First-principles data

Compound; Symmetry; Case; Theory; Result
zirconium nickel silicide ZrNiSi; #44; (100) facet, film 9.8 angstroms in thickness; DFT (r2SCAN); calculated VBM–CBM gap 0.00 eV
Ca-Cu-In compound CaCu4In; #216; -; rVV10; mean density of states in a window of roughly ±0.4 eV centred on EF 0.421 states/eV per atom